Simulation summary

DD-PBE0 on HSE06 geometries gives the hafnium-nitrogen pair (Hf<sub>Al</sub>–N<sub>i</sub>) in w-aluminum nitride (charge +1, spin 1/2, about C1 symmetry, nucleus: Al with 4 N at 1.86 to 1.93 Å, 2.35 Å from the atom with the most spin) (remark: the isotropic part lacks core polarization) an isotropic ²⁷Al hyperfine coupling a of 22.3 MHz and an axial ²⁷Al hyperfine coupling b (A∥ = a + 2b) of 4.54 MHz.
HSE06 + a hydrogenic model with r2SCAN's band mass predicts that copper in an interstitial position (Cu<sub>i</sub>) in Bi<sub>3</sub>SbTe<sub>6</sub> in R-3m (ordered alloy) (remark: a lower state may be missing; spin-orbit coupling matters here, and is left out; less sure for a partly filled d or f shell; this method missed its lab check) has a transition level above valence band (+1/0) of 0.72 eV and a transition level below conduction band (+1/0) of 0.00 eV.
TASK on r2SCAN geometries gives Ia-3 In<sub>2</sub>O<sub>3</sub> with 4.8×10²⁰ Mo atoms/cm³ occupying 1.56% of the In positions (r2SCAN cell dimensions of the dopant-free crystal, periodic neutral dopants on 6-coordinate sites with O ligands, local point group -3, spin-orbit effects excluded) (remark: not checked against measurements; another form is close in energy, and other methods may prefer it; dopant states pin the Fermi level, so the carrier count is an estimate) a mean energy of the majority-spin Mo d level in the conduction band (above the valence band edge) of 2.79 eV, a bottom of the majority-spin Mo d level in the conduction band (above the valence band edge) of 2.59 eV, a top of the majority-spin Mo d level in the conduction band (above the valence band edge) of 2.87 eV, a filling of the majority-spin Mo d level in the conduction band of 98 % and a share on Mo of the majority-spin Mo d level in the conduction band of 78 %.
HSE06 on r2SCAN geometries gives an O atom (of a hydroxyl; neighbours Zn at 2.00 Å (which has 4 O), In at 2.26 Å (5 O), In at 2.34 Å (6 O); H at 0.980 Å; 0.98 Å from the defect) at interstitial H (charge -1; as a hydroxyl; nearest metals In at 2.4 Å, Zn at 2.4 Å, In at 2.5 Å, Ga at 2.6 Å and In at 3.1 Å) in amorphous In-Ga-Zn oxide (In:Ga:Zn = 3:2:1) (remark: such values missed their lab check; a learned potential made the glass; metals trap two of the electrons, and in HSE06 such forms are almost never as stable as charge +1) a quadrupole coupling C_Q of ¹⁷O of -4.80 MHz and a field-gradient asymmetry η of 0.62.
r2SCAN predicts that an O atom (bonded to 2 In and 2 Zn; 2.84 Å from the defect) at an O vacancy (charge 0; the missing O was bonded to 2 In and 2 Zn; nearest metals In at 1.2 Å, Zn at 2.0 Å, In at 2.5 Å, Zn at 2.7 Å and Zn at 3.6 Å) in a-InZnO (In:Zn = 1:5) (remark: not checked against measurements; a learned potential made the glass; with the core hole its sign may differ) has an initial-state O 1s binding-energy shift (relative to its element's mean in the defect-free film) of -0.13 eV and an initial-state O 1s binding-energy shift (relative to the same atom without the defect) of 0.04 eV.
r2SCAN ΔSCF gives the carbon-niobium pair (C<sub>O</sub>–Nb<sub>Hf</sub>) in m-hafnia (charge -1, on the O site with 4 Hf at 2.14 to 2.25 Å, atom: Nb with 1 C at 1.92 Å and 6 O at 2.03 to 2.28 Å, part of the defect) (remark: such values missed their lab check, which had only other elements) a core-level Nb 3d binding-energy shift (relative to Nb on Hf's site at charge +1) of -2.38 eV, an initial-state part of the Nb 3d shift (relative to Nb on Hf's site at charge +1) of -2.10 eV and a final-state (screening) part of the Nb 3d shift (relative to Nb on Hf's site at charge +1) of -0.28 eV.
r2SCAN gives an In atom (bonded to 6 O; 3.99 Å from the defect) at an O vacancy (charge 0; the missing O was bonded to 3 In and 1 Zn; nearest metals Zn at 1.6 Å, In at 2.1 Å, In at 2.3 Å, In at 2.8 Å and In at 2.9 Å) in In-Ga-Zn oxide (amorphous, 5:1:6 metal atomic ratio) (remark: such values missed their lab check, which had only other elements; a learned potential made the glass) a quadrupole coupling C_Q of ¹¹⁵In of 174 MHz and a field-gradient asymmetry η of 0.33.
PBEsol ΔSCF on r2SCAN+rVV10 geometries gives a Hf atom (in C11H24HfN3, which has no bond to the surface; bonded to 3 N and 5 C) of reacted HfCp(NMe2)3 (turned into C11H24HfN3 (with H from the slab, with no bond to the surface)) on fully oxygen-covered TiN(111), with the O adatoms extending the N sublattice and a third of them carrying H (at a coverage of 0.62/nm²) (remark: not checked against measurements; an idealized termination; other products may be lower; a charge-transfer final state, so the main line may lie higher; less sure for a transition metal in a compound) a core-level Hf 4f7/2 binding-energy shift (relative to Hf bonded to 3 N and 5 C in gaseous HfCp(NMe2)3, after adding the adsorbate-free surface's work function) of -0.28 eV.
transition-state theory with Eckart tunneling on PBE0-D3(BJ)//ωB97X-D3(BJ) predicts that the gas-phase ligand exchange MoH(O)2Cl + SiH4 → MoH2(O)2 + SiH3Cl (remark: not checked against measurements) has a log10 of the rate constant in cm³ molecule⁻¹ s⁻¹ (100 °C, high-pressure limit) of -24.0, a log10 of the rate constant in cm³ molecule⁻¹ s⁻¹ (200 °C, high-pressure limit) of -21.7, a log10 of the rate constant in cm³ molecule⁻¹ s⁻¹ (300 °C, high-pressure limit) of -20.2 and a log10 of the rate constant in cm³ molecule⁻¹ s⁻¹ (400 °C, high-pressure limit) of -19.1.
RPBE on rescaled rev-vdW-DF2 geometries predicts that the Nb_Mo defect 4.6 Å below the Mo(100) surface (remark: the same calculation in rev-vdW-DF2 missed its lab check on pure metals) has a substitution energy (Nb taken from solid Nb, Mo returned to solid Mo) of -0.21 eV.
DD-RSH-CAM gives Au on Mo's site in α-MoO3 in Pnma a zero phonon line (electron capture at charge +1) of 2.75 eV, a relaxation energy (electron capture at charge +1) of 0.77 eV, a mean phonon energy (electron capture at charge +1) of 100 meV, a lower bound on the Huang Rhys factor (electron capture at charge +1) of 7.6, a classical barrier to nonradiative capture (electron capture at charge +1) of 1.29 eV and an emission peak if radiative (electron capture at charge +1) of 1.99 eV.
DD-r2SCAN predicts that the phosphorus-vacancy pair (P<sub>Te</sub>–V<sub>Zn</sub>) in zinc-blende ZnTe (lowest-energy structure taken separately for each charge) (remark: the pair may not be bound; not checked against measurements) has a lowest principal value of the elastic dipole (positive if it expands the crystal) (charge -2, Fermi level at the valence band top) of -8.5 eV, a middle principal value of the elastic dipole (positive if it expands the crystal) (charge -2, Fermi level at the valence band top) of -7.9 eV and a highest principal value of the elastic dipole (positive if it expands the crystal) (charge -2, Fermi level at the valence band top) of -7.9 eV.
r2SCAN+rVV10 gives an orthorhombic (Pca2_1) Hf<sub>0.5</sub>Zr<sub>0.5</sub>O<sub>2</sub>(001) ferroelectric capacitor with N-terminated TiN(111) electrodes at zero bias (8 cation planes thick, ordered alloy, rock-salt TiN strained to fit the film, abrupt single-domain model, polarization counted from cubic fluorite, with 1/2 O removed for each outermost cation at its top interface, at the top electrode) (remark: this method missed its lab check; an electrode reconstructed; includes any change in the interface's bonding) a change in the electron barrier on polarization switching (pointing away from the electrode minus toward it) of -0.22 eV and an effective screening length of -0.014 Å.
ωB97M-V/SMD//B3LYP-D4 predicts that NH<sub>3</sub>-mediated In–O bond hydrolysis in In(OH)<sub>2</sub>(H<sub>2</sub>O)–OIn(OH)<sub>2</sub>(H<sub>2</sub>O) (In<sub>2</sub>O<sub>3</sub> cluster model) in water (3 additional explicit water molecules, 1 M etchant, hydrolysis) (remark: this method missed its lab check; the change with temperature is unreliable; rough, as its top isn't a saddle; the metal has fewer neighbors than in many solids, so may react far more easily than its film; the metal may hold too few waters; ωB97M-V's barriers on metals are below measured ones; forms with a further bridge, which can be much lower, were left out) has a Gibbs energy barrier at 80 °C (largest rise from the reactants or any minimum reached first) of 35.8 kJ/mol and a log10 of the Eyring rate per bond in s⁻¹ (80 °C, 1 mol/L of etchant) of 7.6.
r2SCAN+rVV10//rev-vdW-DF2 predicts that ZrCl<sub>3</sub> adsorbate on D0₂₃-type ZrAl<sub>3</sub>(110), Al termination (remark: the same calculation in rev-vdW-DF2 missed its lab check) has an adsorption energy (negative if bound) of -2.94 eV and a formation energy (against Zr(s), HCl(g) and H2(g)) of -5.97 eV.
PBE0-D4//rev-vdW-DF2 gives the sublimation Ga2(C7H16NO2)2(Me)4(s) → Ga2(C7H16NO2)2(Me)4(g) (C7H16NO2 has SMILES COCCNCC(C)(C)[O-]) (hypothetical P-1 molecular crystal with 2 formula units in the primitive cell, packing taken from the Al analog) (remark: the same calculation in rev-vdW-DF2 missed its lab check on differences between like compounds) a static sublimation energy (no vibrations) of 127.5 kJ/mol, a sublimation enthalpy at 298 K (estimated as the static energy minus 2RT) of 122.5 kJ/mol and a D4 dispersion part of the static sublimation energy of 142.4 kJ/mol.
r2SCAN gives Hf migration by the vacancy mechanism in Ti3SiC2 in P63/mmc (on Si's site, paired with a vacancy of Si) a Bader charge of Hf (in the lowest state) of 0.36 e, a magnetic moment of Hf (in the lowest state) of 0.16 μB, a relaxation volume (in the lowest state) of 7.5 Å³, a shortest Hf-Ti distance (in the lowest state) of 2.74 Å and a shortest Hf-Si distance (in the lowest state) of 2.93 Å.
LAK on r2SCAN geometries gives an O atom (bonded to 3 In and 1 Zn; to 3 In without the defect; 3.28 Å from the defect) at interstitial H (charge -1; as a hydroxyl; nearest metals Ga at 2.5 Å, In at 2.7 Å, Ga at 2.7 Å, In at 2.9 Å and Ga at 3.1 Å) in amorphous In-Ga-Zn oxide (In:Ga:Zn = 3:1:1) (remark: such values missed their lab check; a learned potential made the glass; it may ionize in a larger cell; metals trap two of the electrons, and in HSE06 such forms are almost never as stable as charge +1; includes a lasting rearrangement of the glass) a quadrupole coupling C_Q of ¹⁷O of 3.86 MHz.
harmonic transition-state theory on r2SCAN+rVV10//rev-vdW-DF2 gives the reaction Pt(CH2CHCH2)2* → Pt(CH2CHCH2)(CH2CHCH)* + H* on Si-terminated PtSi(011) (axes b < a < c) precovered with 3.8 CH2CHCH2 per nm² (1.58 nm² cell) (remark: the same calculation in rev-vdW-DF2 missed its lab check on clean surfaces' barriers; the layer rearranges into a higher form than its reference, and a lower one may exist; may be too fast, as any rise to the separated fragments isn't counted) a log10 of the forward rate constant in s⁻¹ (200 °C) of -4.9, a log10 of the forward rate constant in s⁻¹ (300 °C) of -1.7 and a log10 of the forward rate constant in s⁻¹ (400 °C) of 0.5.
HSE06 predicts that a missing nitrogen atom with 2 added hydrogen atoms near the interface of SiO<sub>2</sub> with the polar faces of GaN (at a depth of 1.3 Å in GaN, measured from interface 1 between its Ga face (0001) and SiO<sub>2</sub>) (remark: one site in one model; the defect moves or rebonds away from this site; includes a wider rearrangement of the stack; an unsure charge correction; the passivant doesn't stay bonded at the defect; its depth differs with its charge; not checked against measurements) has a binding energy (positive if bound) relative to 2 separate atoms of interstitial H 4.8 Å into the GaN (Fermi level at the VBM of GaN) of 0.73 eV.
RPBE//rev-vdW-DF2 gives the growth of solid Ti<sub>5</sub>Si<sub>3</sub> from vapor-phase reactants (5 Ti(CH<sub>3</sub>)Cl<sub>3</sub> + 18 SiH<sub>4</sub> → Ti<sub>5</sub>Si<sub>3</sub> + 15 SiH<sub>3</sub>Cl↑ + 11 H<sub>2</sub>↑ + 5 CH<sub>4</sub>↑) (remark: this method missed its lab check, putting depositions too far uphill) an electronic reaction energy of -2.17 eV, a reaction free energy with each gas at 1 bar (200 °C) of -5.77 eV, a reaction free energy with each gas at 1 bar (300 °C) of -6.56 eV and a reaction free energy with each gas at 1 bar (400 °C) of -7.38 eV.
DD-PBE0 on HSE06 geometries gives Al on Zr's site next to N on O's site in monoclinic ZrO2 in P21/c (charge -1, spin 1/2, on the O site with 3 Zr at a mean 2.09 Å, about C1 symmetry, nucleus: Al with 5 O at 1.86 to 2.10 Å and 1 N at 2.00 Å, part of the defect, 2.0 Å from the atom with the most spin) (remark: this charge is never the stable one) a quadrupole coupling eQVzz/h of ²⁷Al of 4.15 MHz and a net spin on the atom (in its Voronoi cell) of -0.004 electrons.
RPBE//r2SCAN+rVV10 gives the reaction Mn* + 2 Cl* + SMe2(g) → Mn vacancy + MnCl2(SMe2)(g) at a top Mn atom (originally bonded to 5 Cl) on MnCl2(10-14) (1.58 nm² cell) (remark: not checked against measurements) an overall reaction energy per atom removed of 0.47 eV.
rev-vdW-DF2 gives the band of the symmetric N-C stretch of CH3 bonded to N (one mode per cell) at the reacting site before the step SiMe3* → SiMe2* + Me* (earlier: SiMe3(NMe2) dissociates at its bond to NMe2) on bare Ir(111) (1.0 nm² cell) a mean length of the stretching bonds of 1.476 Å.
r2SCAN+rVV10 gives Ti_5/TiO<sub>2</sub>(110) (rutile, clean surface) (minimum-energy configuration found, non-reacted with the surface) (remark: this method missed its lab check; the intact adatom is only metastable; a larger cell may hold a lower, longer shape; rests on an intact structure that is metastable against reacting with the surface; depends on the slab's thickness) an energy to detach one atom as an isolated adatom of -0.74 eV.
harmonic transition-state theory on RPBE//rev-vdW-DF2 gives the reaction Al(acac)* → Al* + acac* on Al/Cu-terminated η2-CuAl(001) (axes b < c < a) (acac: acetylacetonate) (remark: DFT didn't follow the whole path) a log10 of the forward rate constant in s⁻¹ (200 °C) of 8.7, a log10 of the forward rate constant in s⁻¹ (300 °C) of 9.7, a log10 of the forward rate constant in s⁻¹ (400 °C) of 10.5 and a log10 of the backward rate constant in s⁻¹ (300 °C, per site at unit coverages) of 7.5.
r2SCAN predicts that an In atom (bonded to 5 O and 1 H; to 6 O without the defect; 2.26 Å from the defect) at an O vacancy holding one H (charge +1; as H on metal; the missing O was bonded to 3 In and 1 Ga; nearest metals Ga at 1.9 Å, In at 2.3 Å, In at 2.6 Å, In at 2.7 Å and Ga at 3.6 Å) in amorphous In-Ga oxide (In:Ga = 1:1) (remark: such values missed their lab check, which had only other elements; a learned potential made the glass) has a quadrupole coupling C_Q of ¹¹⁵In of 190 MHz and a field-gradient asymmetry η of 0.50.
LAK on r2SCAN geometries predicts that a Zn atom (bonded to 4 O; 3.65 Å from the defect) at interstitial H (charge -1; as H on metal; nearest metals Zn at 1.6 Å, In at 1.9 Å, Zn at 2.7 Å, Zn at 3.0 Å and Zn at 3.1 Å) in a-InZnO (In:Zn = 1:3) (remark: such values missed their lab check; a learned potential made the glass; usually not the lowest form at this charge) has a quadrupole coupling C_Q of ⁶⁷Zn of -16.4 MHz.
ωB97M-V/C-PCM//B3LYP-D4 gives Ge-H scission in the germanium cluster model Ge(GeH<sub>3</sub>)<sub>3</sub>-H by H2O, assisted by NH<sub>3</sub>, in water (1 M etchant, +3 explicit H2O, direct reaction, no adduct formed) (remark: this method missed its lab check; ωB97M-V's barriers for Ge and SiGe are far above those from measured etch rates) a Gibbs energy barrier at 25 °C (largest rise from the reactants or any minimum reached first) of 159.2 kJ/mol and a log10 of the Eyring rate per bond in s⁻¹ (25 °C, 1 mol/L of etchant) of -15.1.
r2SCAN with semicore states gives an In atom (bonded to 5 O at 2.07 to 2.28 Å) in a-InZnO (In:Zn = 5:1) (pristine structure from quench run 7) (remark: such values missed their lab check, which had only other elements; a learned potential made the glass) a quadrupole coupling C_Q of ¹¹⁵In of -276 MHz.
DD-RSH-CAM predicts that argon in an interstitial position (Ar<sub>i</sub>) in stibnite (antimony sulfide) (remark: the guest may have taken a host atom's site; this charge state isn't settled) has a distance from the Ar atom to its nearest neighbour, S (charge +2) of 3.12 Å.
rev-vdW-DF2 gives RuCl4 on CH3-precovered Ru(0001) (5.9 CH3/nm²) (1.02 nm² cell) (remark: this method missed its lab check on clean surfaces) an adsorption energy (negative if bound) of -4.29 eV.